1. a-GaZnO (Ga:Zn = 5:1), O atom (bonded to 2 Ga and 2 Zn at 1.87 to 2.22 Å), melt-quench model no. 5, without defects: LAK on r²SCAN geometries (remark: such values missed their lab check; a learned potential made the glass; the sign means little, as η is near 1) NQCC C_Q for ¹⁷O -3.16 MHz
2. amorphous 3:2:1 indium-gallium-zinc oxide, O atom (bonded to 2 In and 2 Ga; 2.52 Å from the defect) at an O vacancy holding one H (charge +1; as H on metal; the missing O was bonded to 1 In, 1 Ga and 1 Zn; nearest metals Ga at 1.7 Å, In at 2.0 Å, Zn at 3.2 Å, Ga at 3.2 Å and In at 3.7 Å): LAK on r²SCAN geometries (remark: such values missed their lab check; a learned potential made the glass; includes a lasting rearrangement of the glass; the sign means little, as η is near 1) NQCC C_Q for ¹⁷O 2.40 MHz
3. a-GaZnO (Ga:Zn = 2:1), O atom (bonded to 3 Ga; 3.01 Å from the defect) at an O vacancy (charge 0; the missing O was bonded to 2 Ga and 1 Zn; nearest metals Ga at 1.5 Å, Ga at 1.6 Å, Zn at 1.6 Å, Zn at 3.7 Å and Ga at 3.8 Å): LAK on r²SCAN geometries (remark: such values missed their lab check; a learned potential made the glass) NQCC C_Q for ¹⁷O 4.18 MHz
4. amorphous In-Ga oxide (In:Ga = 3:1), O atom (bonded to 2 In and 1 Ga; 2.96 Å from the defect) at interstitial H (charge -1; as H on metal; nearest metals Ga at 1.7 Å, In at 2.3 Å, Ga at 2.9 Å, Ga at 3.2 Å and In at 3.3 Å): LAK on r²SCAN geometries (remark: such values missed their lab check; a learned potential made the glass; usually not the lowest form at this charge) NQCC C_Q for ¹⁷O 4.64 MHz
5. low-density a-InGaZnO<sub>4</sub> model with ρ = 5.24 g·cm⁻³, O atom (bonded to 2 Ga and 1 Zn; 3.87 Å from the defect) at an O vacancy with one H 4.2 Å away (charge -1; as H on metal; the missing O was bonded to 2 In and 1 Zn; the metals nearest to the vacant site are In at 1.6 Å, In at 1.8 Å, Zn at 2.2 Å, Zn at 2.6 Å and In at 3.4 Å): HSE06 on r²SCAN geometries (remark: such values missed their lab check; a learned potential made the glass; metals trap two of the electrons, and in HSE06 such forms are almost never as stable as charge +1; the sign means little, as η is near 1) NQCC C_Q for ¹⁷O -4.07 MHz
6. amorphous In-Ga oxide (In:Ga = 1:2), O atom (bonded to 1 In and 3 Ga; to 3 Ga without the defect; 2.42 Å from the defect) at an O vacancy holding one H (charge +1; as H on metal; the missing O was bonded to 1 In and 2 Ga; nearest metals Ga at 1.8 Å, Ga at 1.9 Å, In at 2.1 Å, Ga at 3.0 Å and Ga at 3.3 Å): LAK on r²SCAN geometries (remark: such values missed their lab check; a learned potential made the glass) NQCC C_Q for ¹⁷O 3.27 MHz
7. a-InGaO (In:Ga = 2:1), O atom (bonded to 2 In and 1 Ga; 2.91 Å from the defect) at interstitial H (charge -1; as H on metal; nearest metals In at 1.8 Å, In at 2.0 Å, Ga at 2.4 Å, Ga at 3.3 Å and Ga at 3.6 Å): LAK on r²SCAN geometries (remark: such values missed their lab check; a learned potential made the glass; usually not the lowest form at this charge) NQCC C_Q for ¹⁷O 4.84 MHz
8. amorphous In-Ga-Zn oxide (In:Ga:Zn = 3:1:1), O atom (bonded to 4 In; 3.00 Å from the defect) at an O vacancy holding one H (charge -1; as H on metal; the missing O was bonded to 2 In, 1 Ga and 1 Zn; nearest metals Zn at 2.0 Å, Ga at 2.1 Å, In at 2.3 Å, In at 2.5 Å and In at 3.2 Å): LAK on r²SCAN geometries (remark: such values missed their lab check; a learned potential made the glass; it may ionize in a larger cell; metals trap two of the electrons, and in HSE06 such forms are almost never as stable as charge +1) NQCC C_Q for ¹⁷O 2.54 MHz
9. a-InGaO (In:Ga = 1:5), O atom (bonded to 1 In and 2 Ga; 3.31 Å from the defect) at an O vacancy with two H 3.9 and 4.1 Å away (charge 0; as two H on metals; the missing O was bonded to 3 Ga; the metals nearest to the vacant site are Ga at 2.1 Å, Ga at 2.1 Å, Ga at 2.8 Å, Ga at 2.9 Å and Ga at 2.9 Å): LAK on r²SCAN geometries (remark: such values missed their lab check; a learned potential made the glass; includes a lasting rearrangement of the glass) NQCC C_Q for ¹⁷O 4.77 MHz
10. a-GaZnO (Ga:Zn = 1:1), O atom (bonded to 2 Ga and 2 Zn; to 2 Ga and 1 Zn without the defect; 3.59 Å from the defect) at an O vacancy (charge +2; the missing O was bonded to 2 Ga and 1 Zn; nearest metals Zn at 2.1 Å, Ga at 2.1 Å, Ga at 2.5 Å, Ga at 3.1 Å and Ga at 3.7 Å): HSE06 on r²SCAN geometries (remark: such values missed their lab check; a learned potential made the glass; includes a lasting rearrangement of the glass) NQCC C_Q for ¹⁷O 2.75 MHz
11. a-InZnO (In:Zn = 2:1), O atom (bonded to 3 In and 1 Zn; 3.20 Å from the defect) at an O vacancy holding two H (charge 0; as two H on metals; the missing O was bonded to 4 In; nearest metals In at 1.9 Å, In at 2.1 Å, In at 2.4 Å, In at 2.6 Å and In at 3.4 Å): LAK on r²SCAN geometries (remark: such values missed their lab check; a learned potential made the glass) NQCC C_Q for ¹⁷O 2.28 MHz
12. a-GaZnO (Ga:Zn = 1:2), O atom (bonded to 1 Ga and 3 Zn; 3.07 Å from the defect) at an O vacancy holding one H (charge -1; as H on metal; the missing O was bonded to 3 Ga; nearest metals Ga at 1.5 Å, Ga at 1.9 Å, Ga at 2.0 Å, Zn at 2.5 Å and Zn at 3.4 Å): HSE06 on r²SCAN geometries (remark: such values missed their lab check; a learned potential made the glass; it may ionize in a larger cell; metals trap two of the electrons, and in HSE06 such forms are almost never as stable as charge +1) NQCC C_Q for ¹⁷O -3.96 MHz
13. amorphous In-Zn oxide (In:Zn = 1:5), O atom (bonded to 1 In and 4 Zn; 2.87 Å from the defect) at interstitial H (charge +1; as a hydroxyl; nearest metals Zn at 2.2 Å, Zn at 2.3 Å, Zn at 2.5 Å, Zn at 2.8 Å and Zn at 2.9 Å): r2SCAN meta-GGA (remark: such values missed their lab check; a learned potential made the glass) NQCC C_Q for ¹⁷O -2.54 MHz, EFG tensor asymmetry 0.41
14. a-InGaO (In:Ga = 1:1), O atom (bonded to 3 In and 1 Ga at 1.96 to 2.25 Å), melt-quench model no. 7, without defects: LAK on r²SCAN geometries (remark: such values missed their lab check; a learned potential made the glass) NQCC C_Q for ¹⁷O -1.68 MHz
15. amorphous In-Ga-Zn oxide (In:Ga:Zn = 1:4:1), O atom (bonded to 2 Ga and 1 Zn; 3.65 Å from the defect) at interstitial H (charge +1; as a hydroxyl; nearest metals Ga at 2.4 Å, Zn at 2.5 Å, In at 2.6 Å, In at 2.8 Å and Zn at 3.4 Å): r2SCAN meta-GGA (remark: such values missed their lab check; a learned potential made the glass) NQCC C_Q for ¹⁷O 5.80 MHz, EFG tensor asymmetry 0.35
16. a-InZnO (In:Zn = 1:2), O atom (bonded to 2 In and 2 Zn at 1.93 to 2.30 Å) (the lower in coupling of 2 such), melt-quench model no. 4, without defects: r²SCAN with semicore states (remark: such values missed their lab check; a learned potential made the glass) NQCC C_Q for ¹⁷O 2.09 MHz
17. amorphous In-Ga-Zn oxide (In:Ga:Zn = 2:3:1), O atom (bonded to 1 In and 2 Ga at 1.84 to 2.09 Å), defect-free, quenched sample 8: r²SCAN with semicore states (remark: such values missed their lab check; a learned potential made the glass) NQCC C_Q for ¹⁷O 5.32 MHz
18. amorphous 10:1:1 indium-gallium-zinc oxide, O atom (bonded to 3 In and 1 Zn; 3.45 Å from the defect) at an O vacancy (charge +2; the missing O was bonded to 2 In and 1 Zn; nearest metals Zn at 1.7 Å, In at 2.5 Å, In at 2.6 Å, In at 3.4 Å and In at 3.5 Å): LAK on r²SCAN geometries (remark: such values missed their lab check; a learned potential made the glass) NQCC C_Q for ¹⁷O 1.67 MHz
19. amorphous 2:1:3 indium-gallium-zinc oxide, O atom (bonded to 2 In and 2 Zn; 3.69 Å from the defect) at interstitial H (charge +1; as a hydroxyl; nearest metals Zn at 2.4 Å, Ga at 2.4 Å, In at 2.4 Å, Zn at 2.6 Å and In at 2.7 Å): r2SCAN meta-GGA (remark: such values missed their lab check; a learned potential made the glass; includes a lasting rearrangement of the glass) NQCC C_Q for ¹⁷O -2.68 MHz, EFG tensor asymmetry 0.76
20. a-InZnO (In:Zn = 5:1), O atom (bonded to 4 In at 2.15 to 2.48 Å), melt-quench model no. 5, without defects: r²SCAN with semicore states (remark: such values missed their lab check; a learned potential made the glass; the sign means little, as η is near 1) NQCC C_Q for ¹⁷O 1.67 MHz